First-principles data

formula & case & method & remark & result \\
\hline
gas-phase reaction Mg(acac)2(PH3) → Mg(acac)2 + PH3 & acac: acetylacetonato & ωB97M(2)//PBE0-D3(BJ) & not checked against measurements; a ligand is only loosely held & enthalpy of bond dissociation at 298 K 10.1 kJ mol⁻¹ \\
gas-phase reaction YCp2(SMe) → YCp2 + SMe & - & PBE0-D3(BJ) & not checked against measurements & enthalpy of bond dissociation at 298 K 374.5 kJ mol⁻¹; reaction entropy at 298 K and 1 bar 165 J/(mol K) \\
gas-phase reaction FeI2 → FeI + I & - & CCSD(T)//PBE0-D3(BJ) & a ground state's spin is unsure; a large T1 diagnostic & enthalpy of bond dissociation at 298 K 355.1 kJ mol⁻¹ \\
the gas-phase reaction TiF3(OH) → TiF2(OH) + F & - & ωB97M-V//PBE0-D3(BJ) & - & enthalpy of bond dissociation at 298 K 543.2 kJ mol⁻¹; ΔG$_{rxn}$ at 298 K and 1 bar 501 kJ mol⁻¹; ΔG$_{rxn}$ at 500 K and 1 bar 472 kJ mol⁻¹; ΔG$_{rxn}$ at 700 K and 1 bar 444 kJ mol⁻¹ \\
the gas-phase reaction Fe(CO)4(OH2) → Fe(CO)3(OH2) + CO & - & ωB97M-V//PBE0-D3(BJ) & this method missed its lab check; unsure, as CCSD(T) disagrees; a ground state's spin is unsure & enthalpy of bond dissociation at 298 K 85.8 kJ mol⁻¹; ΔG$_{rxn}$ at 298 K and 1 bar 29 kJ mol⁻¹; ΔG$_{rxn}$ at 500 K and 1 bar -9 kJ mol⁻¹; ΔG$_{rxn}$ at 700 K and 1 bar -46 kJ mol⁻¹ \\
gas-phase reaction HfCp2(NH2)2 → HfCp2(NH2) + NH2 & - & CCSD(T)//PBE0-D3(BJ) & not checked against measurements & enthalpy of bond dissociation at 298 K 363.1 kJ mol⁻¹ \\
gas-phase reaction Li(tfac) → Li + tfac & tfac: trifluoroacetylacetonato & r2SCAN-D4//PBE0-D3(BJ) & not checked against measurements & enthalpy of bond dissociation at 298 K 491.5 kJ mol⁻¹ \\
gas-phase reaction WI5 → WI4 + I & - & r2SCAN-D4//PBE0-D3(BJ) & - & enthalpy of bond dissociation at 298 K 114.0 kJ mol⁻¹ \\